Simulation summary

## lone magnesium atom on a free-standing one-layer 1H-WSe2 membrane with one missing Se atom in the top face
r2SCAN+rVV10 results
remark: this method missed its lab check
binding energy (at its deepest site, against the free atom, positive if bound): 1.50 eV
energy relative to bulk Mg (at its deepest site): 0.32 eV
energy relative to an adatom on the pristine sheet (at its deepest site): -1.23 eV

## one Cu atom on a suspended graphene membrane with a four-atom pore made by removing one C and the three atoms bonded to it
rev-vdW-DF2 on r2SCAN+rVV10 geometries results
remark: the same calculation in r2SCAN+rVV10 missed its lab check
binding energy (at its deepest site, against the free atom, positive if bound): 1.98 eV
energy relative to an adatom on the pristine sheet (at its deepest site): -1.60 eV

## Ni (single atom) / free-standing 1L h-BN with tetravacancy (1 N + 3 adjacent atoms missing)
r2SCAN+rVV10 results
remark: this method missed its lab check
binding energy (at its deepest site, against the free atom, positive if bound): 7.11 eV
energy relative to the free atom (at the transition state for passing through): -7.06 eV
energy relative to bulk Ni (at its deepest site): -2.26 eV
energy relative to bulk Ni (at the transition state for passing through): -2.21 eV
energy relative to an adatom on the pristine sheet (at its deepest site): -6.45 eV
energy relative to an adatom on the pristine sheet (at the transition state for passing through): -6.40 eV

## one Sb atom on substrate-free monolayer 1H-WS2 with an isolated O_S point defect in the top S sublayer
rev-vdW-DF2 on r2SCAN+rVV10 geometries results
remark: the same calculation in r2SCAN+rVV10 missed its lab check
binding energy (at its deepest site, against the free atom, positive if bound): 0.39 eV
energy relative to the free atom (at the transition state for passing through): 6.74 eV
energy relative to an adatom on the pristine sheet (at its deepest site): -0.10 eV
energy relative to an adatom on the pristine sheet (at the transition state for passing through): 7.03 eV

## Cu (Fm-3m), Al-Cl pair (Al on Cu's site and Cl on Cu's site), 108-site supercell
RPBE on rescaled r2SCAN geometries results
remark: the same calculation in r2SCAN missed its lab check on indium's pairs in Cu and Ag
binding energy (of the most stable configuration found, positive if they attract): 0.024 eV

## one Ti atom on free-standing monolayer 1H-MoS2 with three empty S columns about one ring
r2SCAN+rVV10 results
remark: this method missed its lab check
binding energy (at its deepest site, against the free atom, positive if bound): 5.90 eV
energy relative to the free atom (at the transition state for passing through): -4.07 eV
energy relative to bulk Ti (at its deepest site): -1.02 eV
energy relative to bulk Ti (at the transition state for passing through): 0.81 eV
energy relative to an adatom on the pristine sheet (at its deepest site): -3.46 eV
energy relative to an adatom on the pristine sheet (at the transition state for passing through): -1.63 eV

## one Na atom on free-standing monolayer 1H-MoS2 with two S vacancies, one in each face and as close as they can be, at 2% biaxial tension
HSE06+rVV10 on r2SCAN+rVV10 geometries results
remark: the same calculation in r2SCAN+rVV10 missed its lab check
binding energy (at its deepest site, against the free atom, positive if bound): 2.71 eV
energy relative to the free atom (at the transition state for passing through): 1.30 eV
energy relative to an adatom on the pristine sheet (at its deepest site): -0.88 eV
energy relative to an adatom on the pristine sheet (at the transition state for passing through): 3.13 eV

## lone lithium atom on a free-standing one-layer 1H-MoS2 membrane with one missing S atom in the top face
rev-vdW-DF2 on r2SCAN+rVV10 geometries results
remark: the same calculation in r2SCAN+rVV10 missed its lab check
binding energy (at its deepest site, against the free atom, positive if bound): 2.54 eV
energy relative to the free atom (at the transition state for passing through): 2.51 eV
energy relative to an adatom on the pristine sheet (at its deepest site): -0.81 eV
energy relative to an adatom on the pristine sheet (at the transition state for passing through): 4.24 eV